silylation channel of the gas-phase TiBr4 + SiHCl3 reaction leading to Ti(SiCl3)Br3 + HBr / PW6B95-D3(BJ)//ωB97X-D3(BJ) (remark: not checked against measurements) / 298 K activation enthalpy for the singlet channel measured from the separated-reactant asymptote: 190.3 kJ/mol
the gas-phase reaction MoOCl4 + SiF(OH)(OSiH3)2 → MoO(OSiF(OSiH3)2)Cl3 + HCl, second reactant: a molecular model of a silanol beside a fluoride; surface modeled: silica / ωB97X-D3(BJ) / newly formed Mo–O bond distance in product 1: 1.86 Å / Mayer bond index for the Mo-O bond formed in the first product: 1.00 / partial atomic charge (Hirshfeld) on Mo in product 1: 0.88 e / length of the newly formed H–Cl bond in the second product: 1.28 Å / Mayer bond order of the new H-Cl bond in the second product: 0.99
diamond-cubic germanium (space group Fd-3m), Mo_i center / DD-RSH-CAM / d_min(Mo–Ge), q = +1: 2.47 Å / d_min(Mo–Ge), q = 0: 2.47 Å
thermal ALD of Ru on Ru(0001) from Ru(acac)2(CO)2, then chd, doses: 10 Pa for 2 s then 100 Pa for 10 s, with 5 s purges, acac: acetylacetonate, chd: 1,3-cyclohexadiene / a mean-field microkinetic model on optB88-vdW//rev-vdW-DF2 (worse than guessing on published processes) (remark: this model missed its lab check; the model has no sink for the precursor's carbon, so any that stays limits growth; no growth of Ru, with solid C favoured; that may be false, as this functional puts deposition too far uphill; not yet steady) / net growth per cycle (GPC) of Ru at 100 °C: 0.0052 atoms/nm²